First-principles data

Compound  Symmetry  Functional  Result
CS3Sc4  Cmmm  DFT-r2SCAN  D_calc 3.618 g/cm³; average nearest-neighbor distance 2.441 angstrom; a-axis lattice constant 7.285 angstrom; unit cell dimension b 10.20 angstrom; cell length c 3.557 angstrom; average distance d_avg from S to the 6 nearest atoms 2.623 angstrom
ordered Ba2CaSn0.5Ge0.5Te4  C2/m  DFT-HSE06  D_calc 5.154 g/cm³; average nearest-neighbor distance 3.255 angstrom; a-axis lattice constant 16.34 angstrom; unit cell dimension b 9.411 angstrom; cell length c 9.454 angstrom; lattice angle β of the conventional cell 125.3 °
Ba2H2Se3TeY2  Fmmm  DFT-HSE06  D_calc 4.931 g/cm³; average nearest-neighbor distance 2.700 angstrom; a-axis lattice constant 8.627 angstrom; unit cell dimension b 11.14 angstrom; cell length c 11.48 angstrom; average distance d_avg from Se to the 2 nearest atoms 2.780 angstrom
Al2Co2NbPt2Ti  C222  DFT-PBEsol  D_calc 10.56 g/cm³; average nearest-neighbor distance 2.643 angstrom; a-axis lattice constant 5.572 angstrom; unit cell dimension b 7.116 angstrom; cell length c 5.574 angstrom; average distance d_avg from Ti to the 12 nearest atoms 2.696 angstrom